First-principles data

DFT-r2SCAN run on TiRhSi (space group Pnma) finished: Fermi-level DOS projected onto Ti 3d orbitals (per eV per Ti atom) = 1.49, Fermi-level DOS projected onto Rh 4d orbitals (per eV per Rh atom) = 0.60, Fermi-level DOS projected onto Si 3p orbitals (per eV per Si atom) = 0.27
DFT-r2SCAN run on Sr5Au4Ge (space group P4/mmm, #123) finished: Fermi-level DOS projected onto Sr 4d orbitals (per eV per Sr atom) = 0.70, Fermi-level DOS projected onto Au 5d orbitals (per eV per Au atom) = 0.044, Fermi-level DOS projected onto Ge 4s orbitals (per eV per Ge atom) = 0.031, Fermi-level DOS projected onto Ge 4p orbitals (per eV per Ge atom) = 0.46